Relaxed structures from a DFT study of these cases:
- solid Sc(C5HMe4)3 (C5HMe4 has SMILES Cc1c(C)c(C)[cH-]c1C); molecular crystal, hypothetical packing copied from the Lu analogue
- gaseous Sc(C5HMe4)3 (C5HMe4 has SMILES Cc1c(C)c(C)[cH-]c1C); hypothetical packing copied from the Lu analogue

They can include metastable forms, forms that only their symmetry keeps from distorting, and reference structures, such as a clean host or a free molecule. Many lattices were held, and may come from another functional.

The crystal (ScC27H39), relaxed in rev-vdW-DF2 with the lattice free:
{"group": "R-3", "cell": {"a": 15.149, "c": 16.646}, "sites": [["C", "18f", 0.0032, 0.2367, 0.1509], ["C", "18f", 0.0045, 0.2408, 0.3413], ["C", "18f", 0.0133, 0.844, 0.2489], ["C", "18f", 0.0155, 0.1678, 0.9072], ["C", "18f", 0.0197, 0.1711, 0.5956], ["C", "18f", 0.0456, 0.1679, 0.8211], ["C", "18f", 0.0476, 0.1698, 0.6821], ["C", "18f", 0.0506, 0.8537, 0.795], ["C", "18f", 0.0507, 0.8522, 0.7099], ["H", "18f", 0.0011, 0.778, 0.5943], ["H", "18f", 0.0032, 0.9031, 0.0601], ["H", "18f", 0.0141, 0.6393, 0.3331], ["H", "18f", 0.0173, 0.6213, 0.5276], ["H", "18f", 0.021, 0.2161, 0.0921], ["H", "18f", 0.0359, 0.4444, 0.8434], ["H", "18f", 0.0454, 0.1296, 0.5562], ["H", "18f", 0.0459, 0.4653, 0.993], ["H", "18f", 0.0516, 0.8224, 0.0884], ["H", "18f", 0.0555, 0.25, 0.5721], ["H", "18f", 0.063, 0.8632, 0.4124], ["H", "18f", 0.0785, 0.231, 0.9403], ["H", "18f", 0.0905, 0.8573, 0.2489], ["Sc", "6c", 0, 0, 0.2486]]}

A free molecule (27 C, 39 H and 1 Sc atoms), relaxed in rev-vdW-DF2:
67
pbc="F F F"
H 1.485 -2.912 -3.139
H -0.214 -2.789 -2.645
H 1.042 -3.163 -1.444
H 0.729 3.064 -3.258
H 0.229 3.264 -1.572
H -0.888 2.542 -2.751
H -2.922 -3.392 0.699
H -1.707 -2.887 1.889
H -1.206 -3.413 0.267
H -3.677 2.584 0.58
H -2.019 3.014 0.139
H -2.381 2.443 1.783
H 2.57 -2.66 2.618
H 2.932 -2.32 0.915
H 1.383 -3.064 1.369
H 1.815 3.316 2.499
H 0.571 3.363 1.241
H 2.258 3.01 0.809
H 4.171 -1.048 -2.321
H 3.371 -2.253 -1.297
H 4.071 -0.783 -0.577
H 3.791 1.96 -2.381
H 3.751 1.747 -0.628
H 2.712 2.968 -1.401
H -3.812 -2.056 -2.264
H -2.344 -2.988 -1.925
H -2.305 -1.638 -3.085
H -4.193 0.952 -2.324
H -2.625 0.891 -3.136
H -3.004 2.233 -2.029
H 0.212 -1.409 4.675
H -0.038 -2.591 3.378
H -1.286 -1.374 3.738
H -0.169 1.599 4.615
H -1.606 1.156 3.688
H -0.698 2.63 3.274
H -0.868 -0.168 -2.927
H -2.083 -0.219 2.227
H 2.951 0.387 0.699
C 0.813 -2.555 -2.337
C 0.163 2.584 -2.44
C -1.971 -2.844 0.825
C -2.621 2.295 0.722
C 2.132 -2.309 1.666
C 1.483 2.83 1.564
C 3.509 -1.172 -1.444
C 3.115 1.95 -1.506
C -2.719 -1.972 -2.119
C -3.114 1.149 -2.181
C -0.199 -1.539 3.656
C -0.593 1.583 3.594
C 0.097 -0.037 -2.453
C -2.156 -0.25 1.147
C 2.059 0.286 1.306
C 0.994 -1.082 -2.1
C 0.704 1.212 -2.145
C -2.102 -1.425 0.348
C -2.392 0.87 0.302
C 1.543 -0.935 1.82
C 1.253 1.36 1.774
C 2.21 -0.467 -1.671
C 2.032 0.936 -1.699
C -2.415 -1.038 -0.991
C -2.593 0.365 -1.019
C 0.472 -0.599 2.704
C 0.295 0.803 2.676
Sc 0 0 0
